First-principles data

ordered MgTe0.2Se0.8 (#71) | MACE-MPA-0 (machine-learned potential) | incompressibility: 58 GPa
Ba2ZnTe2F2 (P-4m2) | SevenNet-0 (machine-learned potential) | incompressibility: 36 GPa
intermetallic MgScCu2 (#123) | PBEsol | incompressibility: 80 GPa
Zn2Hg2SSeTe2 (#35) | PBEsol | incompressibility: 53 GPa
CuBO2 (#122) | PBEsol | incompressibility: 227 GPa
hafnium zirconium carbide (Hf2Zr2C) (#164) | HSE12s | incompressibility: 123 GPa
Au4Co3 (I4/mmm) | SevenNet-l3i5 (machine-learned potential) | incompressibility: 180 GPa
intermetallic NiAu4Cu (#123) | EAM (force field) | incompressibility: 150 GPa
cesium iron fluoride (Cs2FeF5) (#123) | MACE-MPA-0+D3(BJ) (machine-learned potential) | incompressibility: 22 GPa
SrLaPt2Ge6 (Amm2) | PET-OMat-S (machine-learned potential) | incompressibility: 85 GPa
potassium nickel chloride (K2NiCl4) (#123) | r2SCAN | incompressibility: 16 GPa
barium strontium hafnium oxide (Ba2SrHf3O9) (#164) | MACE-MPA-0 (machine-learned potential) | incompressibility: 161 GPa